First-principles data

formula & case & method & remark & ²⁷Al C$_{Q}$ [MHz] & Voronoi spin population of the atom [electrons] \\
\hline
α-aluminum oxide & F atom occupying an O lattice site, charge 0, spin 1/2, about C2 symmetry, nucleus: Al with 6 O at 1.82 to 1.99 Å, 2.76 Å from the atom with the most spin, mean of 2 alike & PBEsol on HSE06 geometries & this charge is never the stable one & -3.17 & 0.010 \\